{"formula": "Hf-Zn-Ag compound Hf6ZnAg5", "sg": "Cmm2", "xc": "PET-OMat-S (machine-learned potential)", "remark": "without LO-TO splitting", "top zone-centre optical mode [cm-1]": 164}